(CH3)3CN transfer from adsorbed MoO((CH3)3CN) to the Mo(111) surface (leaving adsorbed MoO) / RPBE//rev-vdW-DF2 / energy barrier for the surface reaction from the adsorbed initial state 1.15 eV
the reaction CH3CH2OH* → CH3CHOH* + H* on Ru(0001) precovered with 1.3 PhEt per nm², 1.59 nm² cell, PhEt: ethylbenzene / optB88-vdW//rev-vdW-DF2 (remark: the same calculation in rev-vdW-DF2 missed its lab check on clean surfaces' barriers) / energy barrier for the surface reaction from the adsorbed initial state 0.92 eV / reverse activation barrier from the separately adsorbed products 0.95 eV